Calculated properties

Compound  Case  Method  Remark  Segregation energy relative to an interstitial site in bulk Si (negative = favorable segregation) [eV]
interstitial Cu at the Σ5 (210)[001] symmetric tilt grain boundary in diamond-cubic Si  most stable interstitial site, charge +1, one solute atom per 0.99 nm²  DFT-r2SCAN  not checked against measurements; no finite-size charge correction  -0.48